Simulation summary

We ran r2SCAN on HSE06 geometries on the (C(B) + V(B)) complex in cubic boron nitride (charge +1, spin 3/2, about Cs symmetry, nucleus: B with 4 N at 1.52 to 1.59 Å, 4.08 Å from the atom with the most spin, mean of 2 alike) (remark: in a test radical the isotropic part was over 25% off the all-electron value) and found that its ¹¹B isotropic HFCC is -7.57 MHz and its A_dip(¹¹B) (A∥ = A_iso + 2A_dip) is 1.01 MHz.